First-principles data

crystal  space group  system  theory  distance between As and its nearest neighbor Se in the +2 charge state [Å]  off-center displacement of As (charge state +2) [Å]  distance between As and its nearest neighbor Se in the +1 charge state [Å]  off-center displacement of As (charge state +1) [Å]  distance between As and its nearest neighbor Se in the 0 charge state [Å]  off-center displacement of As (charge state 0) [Å]
MgZn3Se4  P-43m  As at the Zn position, ordered alloy  hybrid DFT (HSE06)  2.49  0.00  2.56  0.01  2.54  0.65